Simulation summary

hydrogen interstitial (H_i) in a-In-Al-Zn-O with In:Al:Zn = 3:1:2; r²SCAN (remark: a learned potential made the glass; not checked against measurements; some of its traps are shallow in r2SCAN, and may ionise in a larger cell); standard deviation over sites of the energy as a hydroxyl beside two trapped electrons less that as a hydride (charge -1) 0.35 eV
interstitial H in amorphous In-Hf-Zn oxide (In:Hf:Zn = 3:1:2); DD-PBE0 (remark: a learned potential made the glass; not checked against measurements; some of its traps are shallow in r2SCAN, and may ionise in a larger cell); standard deviation over sites of the energy as a hydroxyl beside two trapped electrons less that as a hydride (charge -1) 0.31 eV